Computed values

* BiAlSe2 (R-3m): r²SCAN+rVV10 selenium electric field gradient (EFG) asymmetry parameter 0.00
* CaCu₃O₁₂Rh₄ (Im3̄): r²SCAN rhodium electric field gradient (EFG) asymmetry parameter 0.00, Vzz(O) -13.8 ×10²¹ V/m², oxygen electric field gradient (EFG) asymmetry parameter 0.14, size of the O NMR quadrupolar coupling CQ 8.54 MHz, highest O NQR frequency 2.55 MHz
* BaK₄O₁₂U₃ (Im3̄m): r²SCAN uranium electric field gradient (EFG) asymmetry parameter 0.00
* Fe₆MgSc₁₂ (Im3̄): r²SCAN iron electric field gradient (EFG) asymmetry parameter 0.56